Computed values

r2SCAN+rVV10 run on SiP2 in Pnma finished: density = 3.04 g/cc, energy relative to competing phases = 113 meV per atom, energy of cohesion = 4.03 eV per atom, D(EF) = 0.19 per eV per atom